Computed values

Q: What does B2GP-PLYP-D3(BJ)//ωB97X-D3(BJ) give for dissociative electron ionisation of an isolated NiF molecule (products: Ni, F⁺, 2 e⁻) (remark: not checked against measurements)?
A: The thermochemical reaction threshold ΔE(0 K) is 21.70 eV.

Q: What does B2GP-PLYP-D3(BJ)//ωB97X-D3(BJ) give for the gas-phase dissociative ionization e⁻ + ScCl3(SMe2) → ScCl3 + Me2S⁺ + 2 e⁻ (remark: not checked against measurements)?
A: The thermochemical reaction threshold ΔE(0 K) is 9.99 eV.